Simulation summary

| Formula | Space group | System | Method | Remark | Result |
|---|---|---|---|---|---|
| CuSnBiTe3 | P21/m | (010) surface, 4.2 Å film | LDA | doubtful: it includes the strain energy of another functional's geometry | surface energy γ 0.31 J m-2 |
| Zr-Ti-Mo compound ZrTi2Mo | P4/mmm | W_Ti, site fraction 1/16 | HSE06 | doubtful: the cells may differ in a second way, such as a distortion that only some of them made, so their differences needn't come from the stated change | density of states within about 0.4 eV of the Fermi energy 0.891 states/eV per atom |
| Ba2Ti2O5 (barium titanium oxide) | P4/mmm | neutral Ti_i, 36-atom host supercell | optB88-vdW | - | density of states within about 0.4 eV of the Fermi energy 0.421 states/eV per atom |
| B1 P1 Ta2 | P6_3/mmc | neutral Va_P, 32-atom host supercell | PBEsol | - | density of states within about 0.4 eV of the Fermi energy 0.280 states/eV per atom |
| Ti3VPdSi3 | Pm | neutral Pd vacancy, 32-atom cell | HSEsol | - | density of states within about 0.4 eV of the Fermi energy 0.511 states/eV per atom |
| Sc2Co6B | Fm-3m | - | r²SCAN+rVV10 | - | density of states within about 0.4 eV of the Fermi energy 0.955 states/eV per atom |
| Al1 Cu1 Se1 Te1(010) slab | Cc | 8.2 Å thick layer | PBEsol | - | E_vac − E_CBM 4.18 eV |
| Mn1 Na2 Se4 Si1 | P-4 | neutral Si_Mn (site 2 of 2), 32-atom host supercell | SCAN | - | total magnetization of the cell 5 Bohr magnetons; highest spin magnetic moment among all atomic sites 4.370 Bohr magnetons |
| La-Y-Pd compound LaY3Pd12 | P4/mmm | neutral La_Y (site 1 of 2), 32-atom host supercell | PBEsol | - | density of states within about 0.4 eV of the Fermi energy 0.520 states/eV per atom |
| Rh-Co compound Rh4Co | R-3m | (11-20) surface plane, 6.6 Å thick layer | r²SCAN+rVV10 | - | calculated VBM–CBM gap 0.00 eV |
| Zr4TaN4 (zirconium tantalum nitride) | I4/m | neutral Va_Ta, 36-atom host supercell | r2SCAN | - | mean outward relaxation of the nearest neighbours around the defect 0.098 Å; greatest distance moved by any host atom 0.098 Å |
| B3 Si1 | Imma | Fe_B (site 2 of 4), site fraction 1/48 | r2SCAN | - | total magnetization of the cell 1 Bohr magnetons; highest spin magnetic moment among all atomic sites 0.998 Bohr magnetons |
| MoSi2-type Ti2Pd | I4/mmm | Pt substituting for Ti, 1 in 18 | r2SCAN | - | lattice parameter a 3.108 Å; c-axis length 9.900 Å; ⟨dNN⟩ (dopant site, 14-fold coordination) 2.969 Å; relative variation of the volume per atom -0.139 % |
| pyroxene-type BiGaO3(001) slab | - | 9.9 Å thick layer | vdW-DF | - | E_vac − E_CBM 2.57 eV |
| SnTiNb2S8 (tin titanium niobium sulfide) | C2 | - | rVV10 | - | density of states within about 0.4 eV of the Fermi energy 0.421 states/eV per atom |
| Ba1 H1 O2 V1 | Pmmm | N_O, site fraction 1/12 | PBEsol | - | lattice parameter a 3.917 Å; lattice parameter b 3.918 Å; c-axis length 3.933 Å; ⟨dNN⟩ (dopant site, 2-fold coordination) 1.854 Å; relative variation of the volume per atom 0.038 % |
| Ba1 La1 Ni1 O6 Ru1(100) slab | I-4 | 8.3 Å thick layer | HSE06 | - | calculated VBM–CBM gap 2.10 eV |
| HfV3Ga2N2 (hafnium vanadium gallium nitride) | P3m1 | neutral Va_Ga (next to 6 Ga, 3 Hf and 3 V), 32-atom cell, μi = μi(pure element) | r²SCAN-L | doubtful: it includes the strain energy of another functional's geometry | formation enthalpy 2.36 eV |
| YbRu2Ge2 (ytterbium ruthenium germanide) | I4/mmm | neutral Va_Ge, 25-atom host supercell | HSE06 | doubtful | density of states within about 0.4 eV of the Fermi energy 0.457 states/eV per atom |
| CrB-type VB(100) slab | - | 6.0 Å thick layer | PBEsol | - | surface energy γ 4.78 J m-2 |
| La-Ni-Au compound La2Ni2Au | Cmmm | (110) surface plane, 11.3 Å thick layer | HSEsol | - | work function 2.64 eV |
| TaCo4Al3 | I4/mmm | (100) surface, 4.1 Å film | r²SCAN+rVV10 | - | calculated VBM–CBM gap 0.00 eV |
| Sc5ZrN6 (scandium zirconium nitride) | C2/m | (010) surface plane, 9.5 Å thick layer | MACE-MPA-0 (machine-learned potential) | - | surface energy γ 2.46 J m-2 |
| Ba-Sr-Pt-Zn compound BaSrPtZn | R3m | - | PBEsol | - | lowest optical-branch frequency at the BZ center (negative for an imaginary mode) 57.80 1/cm |
| ordered Mg0.5Zn0.5Hf0.5Zr0.5(110) slab | P4mm | 4.4 Å thick layer | EV93 | - | density of states within about 0.2 eV of the Fermi energy 1.206 states/eV per atom |
| Ge1 S3 Sr1 | Pm-3m | - | LDA | - | average volume per atom 21.5 Å^3/atom |
| Mo-Rh-Pt compound MoRh4Pt4 | I4/mmm | (100) surface plane, 16.3 Å thick layer | MS-B86bl | doubtful: it includes the strain energy of another functional's geometry | surface energy γ 2.55 J m-2 |
| Pd-Zn compound PdZn8 | I4/mmm | neutral Va_Zn (next to 2 Pd and 10 Zn), 27-atom host supercell | r2SCAN | - | mean outward relaxation of the nearest neighbours around the defect -0.042 Å; greatest distance moved by any host atom 0.101 Å |
| ordered Hg0.6Zn0.4Te(010) slab | Imm2 | 11.2 Å thick layer | HSE06 | - | calculated lowest direct bandgap 1.528 eV |
| BaSr2Fe2O6 (barium strontium iron oxide) | I4/mmm | (101) surface plane, 7.6 Å thick layer | r2SCAN | not the ground state | ionization energy 3.53 eV |
| SrPd4Ag | F-43m | - | HSE06 | - | density of states within about 0.4 eV of the Fermi energy 0.480 states/eV per atom; shear modulus (VRH average) 29.96 GPa; modulus of elasticity (Hill average) 81.69 GPa; elastic modulus C11 137.1 GPa; elastic modulus C12 80.81 GPa; elastic modulus C44 31.25 GPa |
| Sc-Mo compound ScMo5 | Cmmm | neutral Sc_Mo (next to 6 Mo and 2 Sc), 36-atom host supercell | r2SCAN | - | mean outward relaxation of the nearest neighbours around the defect 0.069 Å; greatest distance moved by any host atom 0.094 Å |